Simulation summary

- ordered GeS₀.₅Se₁.₅, neutral Se vacancy defect (v_Se) (site 3 of 3) in a sheet, 36-atom cell, from the pure elements: PBE+D3 (remark: doubtful: it includes the strain energy of another functional's geometry) defect formation energy -0.08 eV